First-principles data

orthorhombic NbAlB (Cmcm); DFT-r2SCAN; volume-specific absorption cross-section σ_abs/V of a small sphere in H₂O (400–700 nm) 7.3 μm²/μm³; volume-specific absorption cross-section σ_abs/V of a small sphere in H₂O (700–1350 nm) 7.2 μm²/μm³
Cs3Ag2PdCl9 (P-3m1); r²SCAN+rVV10; volume-specific absorption cross-section σ_abs/V of a small sphere in H₂O (400–700 nm) 27 μm²/μm³; volume-specific absorption cross-section σ_abs/V of a small sphere in H₂O (700–1350 nm) 21 μm²/μm³
tetragonal Pd6SnBi2 (I4mm); DFT-r2SCAN; volume-specific absorption cross-section σ_abs/V of a small sphere in H₂O (400–700 nm) 19 μm²/μm³; volume-specific absorption cross-section σ_abs/V of a small sphere in H₂O (700–1350 nm) 3.5 μm²/μm³
MgCo2Al9 (P6/mmm); DFT-r2SCAN; volume-specific absorption cross-section σ_abs/V of a small sphere in H₂O (400–700 nm) 8.8 μm²/μm³; volume-specific absorption cross-section σ_abs/V of a small sphere in H₂O (700–1350 nm) 4.6 μm²/μm³
tetragonal Pd5InSe (P4/mmm); DFT-r2SCAN; volume-specific absorption cross-section σ_abs/V of a small sphere in H₂O (400–700 nm) 18 μm²/μm³; volume-specific absorption cross-section σ_abs/V of a small sphere in H₂O (700–1350 nm) 3.6 μm²/μm³
orthorhombic CoNiAs (Pnma); DFT-r2SCAN; volume-specific absorption cross-section σ_abs/V of a small sphere in H₂O (400–700 nm) 15 μm²/μm³; volume-specific absorption cross-section σ_abs/V of a small sphere in H₂O (700–1350 nm) 4.5 μm²/μm³
tetragonal Ca2RhAg (P4/mmm); DFT-r2SCAN; volume-specific absorption cross-section σ_abs/V of a small sphere in H₂O (400–700 nm) 33 μm²/μm³; volume-specific absorption cross-section σ_abs/V of a small sphere in H₂O (700–1350 nm) 4.6 μm²/μm³
La2NiSn3 (Pmm2); DFT-r2SCAN; volume-specific absorption cross-section σ_abs/V of a small sphere in H₂O (400–700 nm) 16 μm²/μm³; volume-specific absorption cross-section σ_abs/V of a small sphere in H₂O (700–1350 nm) 5.3 μm²/μm³
orthorhombic Hf6ZrAl (Amm2); DFT-r2SCAN; volume-specific absorption cross-section σ_abs/V of a small sphere in H₂O (400–700 nm) 17 μm²/μm³; volume-specific absorption cross-section σ_abs/V of a small sphere in H₂O (700–1350 nm) 4.4 μm²/μm³
rhombohedral La8NiIr3Au4 (R-3m); DFT-r2SCAN; volume-specific absorption cross-section σ_abs/V of a small sphere in H₂O (400–700 nm) 19 μm²/μm³; volume-specific absorption cross-section σ_abs/V of a small sphere in H₂O (700–1350 nm) 4.7 μm²/μm³
orthorhombic TbZn3 (Pnma); DFT-r2SCAN; volume-specific absorption cross-section σ_abs/V of a small sphere in H₂O (400–700 nm) 14 μm²/μm³; volume-specific absorption cross-section σ_abs/V of a small sphere in H₂O (700–1350 nm) 4.9 μm²/μm³
tetragonal Pd7InP2Te2 (I4/mmm); DFT-r2SCAN; volume-specific absorption cross-section σ_abs/V of a small sphere in H₂O (400–700 nm) 17 μm²/μm³; volume-specific absorption cross-section σ_abs/V of a small sphere in H₂O (700–1350 nm) 2.9 μm²/μm³
monoclinic Ca2Ir2P (C2/c); DFT-r2SCAN; volume-specific absorption cross-section σ_abs/V of a small sphere in H₂O (400–700 nm) 14 μm²/μm³; volume-specific absorption cross-section σ_abs/V of a small sphere in H₂O (700–1350 nm) 6.5 μm²/μm³
monoclinic Ba3PdAu (C2/m); DFT-r2SCAN; volume-specific absorption cross-section σ_abs/V of a small sphere in H₂O (400–700 nm) 27 μm²/μm³; volume-specific absorption cross-section σ_abs/V of a small sphere in H₂O (700–1350 nm) 11 μm²/μm³
orthorhombic SrMgIn2 (Cmcm); DFT-r2SCAN; volume-specific absorption cross-section σ_abs/V of a small sphere in H₂O (400–700 nm) 14 μm²/μm³; volume-specific absorption cross-section σ_abs/V of a small sphere in H₂O (700–1350 nm) 4.5 μm²/μm³
monoclinic La2RhSi2 (C2/m); DFT-r2SCAN; volume-specific absorption cross-section σ_abs/V of a small sphere in H₂O (400–700 nm) 16 μm²/μm³; volume-specific absorption cross-section σ_abs/V of a small sphere in H₂O (700–1350 nm) 6.0 μm²/μm³
Ba2MgGa4Sn3 (P-4m2); DFT-r2SCAN; volume-specific absorption cross-section σ_abs/V of a small sphere in H₂O (400–700 nm) 13 μm²/μm³; volume-specific absorption cross-section σ_abs/V of a small sphere in H₂O (700–1350 nm) 4.4 μm²/μm³
trigonal MgZrPd2Zn2 (P-3m1); DFT-r2SCAN; volume-specific absorption cross-section σ_abs/V of a small sphere in H₂O (400–700 nm) 19 μm²/μm³; volume-specific absorption cross-section σ_abs/V of a small sphere in H₂O (700–1350 nm) 5.4 μm²/μm³
CaIrGaAl (C2/m); DFT-r2SCAN; volume-specific absorption cross-section σ_abs/V of a small sphere in H₂O (400–700 nm) 23 μm²/μm³; volume-specific absorption cross-section σ_abs/V of a small sphere in H₂O (700–1350 nm) 6.0 μm²/μm³
Ca5Mg3 (Cmmm); DFT-r2SCAN; volume-specific absorption cross-section σ_abs/V of a small sphere in H₂O (400–700 nm) 52 μm²/μm³; volume-specific absorption cross-section σ_abs/V of a small sphere in H₂O (700–1350 nm) 3.8 μm²/μm³
monoclinic LaCuAu11 (C2/m); DFT-r2SCAN; volume-specific absorption cross-section σ_abs/V of a small sphere in H₂O (400–700 nm) 23 μm²/μm³; volume-specific absorption cross-section σ_abs/V of a small sphere in H₂O (700–1350 nm) 3.6 μm²/μm³
SrZrP2 (R3m); DFT-r2SCAN; volume-specific absorption cross-section σ_abs/V of a small sphere in H₂O (400–700 nm) 15 μm²/μm³; volume-specific absorption cross-section σ_abs/V of a small sphere in H₂O (700–1350 nm) 4.8 μm²/μm³
hexagonal YPt2Ga3 (P6/mmm); DFT-r2SCAN; volume-specific absorption cross-section σ_abs/V of a small sphere in H₂O (400–700 nm) 21 μm²/μm³; volume-specific absorption cross-section σ_abs/V of a small sphere in H₂O (700–1350 nm) 7.2 μm²/μm³
YPd5In2 (I4/mmm); DFT-r2SCAN; volume-specific absorption cross-section σ_abs/V of a small sphere in H₂O (400–700 nm) 14 μm²/μm³; volume-specific absorption cross-section σ_abs/V of a small sphere in H₂O (700–1350 nm) 6.1 μm²/μm³